DFT results

gas-phase reaction Si(tBu)4 → Si(tBu)3 + tBu; a collision-limit estimate on PBE0-D3(BJ) (remark: not checked against measurements); log10 of an upper bound on the high-pressure rate constant in s⁻¹ at 200 °C: -6.3; log10 of an upper bound on the high-pressure rate constant in s⁻¹ at 300 °C: -1.3; log10 of an upper bound on the high-pressure rate constant in s⁻¹ at 400 °C: 2.1
gas-phase reaction InHI2 → InHI + I; a collision-limit estimate on CCSD(T)//PBE0-D3(BJ) (remark: not checked against measurements); log10 of an upper bound on the high-pressure rate constant in s⁻¹ at 200 °C: -13.4; log10 of an upper bound on the high-pressure rate constant in s⁻¹ at 300 °C: -8.2; log10 of an upper bound on the high-pressure rate constant in s⁻¹ at 400 °C: -4.5
gas-phase reaction InCpMe2 → InMe2 + Cp; a collision-limit estimate on ωB97M-V//PBE0-D3(BJ) (remark: not checked against measurements); log10 of an upper bound on the high-pressure rate constant in s⁻¹ at 200 °C: -8.3; log10 of an upper bound on the high-pressure rate constant in s⁻¹ at 300 °C: -3.4; log10 of an upper bound on the high-pressure rate constant in s⁻¹ at 400 °C: 0.0
gas-phase reaction HfI3 → HfI2 + I; a collision-limit estimate on ωB97M(2)//PBE0-D3(BJ) (remark: not checked against measurements); log10 of an upper bound on the high-pressure rate constant in s⁻¹ at 200 °C: -23.7; log10 of an upper bound on the high-pressure rate constant in s⁻¹ at 300 °C: -16.9; log10 of an upper bound on the high-pressure rate constant in s⁻¹ at 400 °C: -12.1
gas-phase reaction BiH2(iPr) → BiH2 + iPr; a collision-limit estimate on r2SCAN-D4//PBE0-D3(BJ) (remark: not checked against measurements); log10 of an upper bound on the high-pressure rate constant in s⁻¹ at 200 °C: 1.7; log10 of an upper bound on the high-pressure rate constant in s⁻¹ at 300 °C: 4.6; log10 of an upper bound on the high-pressure rate constant in s⁻¹ at 400 °C: 6.7
gas-phase reaction SnF4(C2H4) → SnF4 + C2H4; a collision-limit estimate on ωB97M(2)//PBE0-D3(BJ) (remark: not checked against measurements; a ligand is only loosely held); log10 of an upper bound on the high-pressure rate constant in s⁻¹ at 200 °C: 12.9
the gas-phase reaction InMe2(OMe) → InMe2 + OMe; a collision-limit estimate on ωB97M-V//PBE0-D3(BJ) (remark: not checked against measurements); log10 of an upper bound on the high-pressure rate constant in s⁻¹ at 200 °C: -17.4; log10 of an upper bound on the high-pressure rate constant in s⁻¹ at 300 °C: -11.1; log10 of an upper bound on the high-pressure rate constant in s⁻¹ at 400 °C: -6.7
gas-phase reaction Rh(MeCp)(C4H6) → Rh(C4H6) + MeCp, C4H6: butadiene; a collision-limit estimate on ωB97M-V//PBE0-D3(BJ) (remark: not checked against measurements; unsure, as CCSD(T) disagrees); log10 of an upper bound on the high-pressure rate constant in s⁻¹ at 200 °C: -24.5; log10 of an upper bound on the high-pressure rate constant in s⁻¹ at 300 °C: -16.6; log10 of an upper bound on the high-pressure rate constant in s⁻¹ at 400 °C: -11.0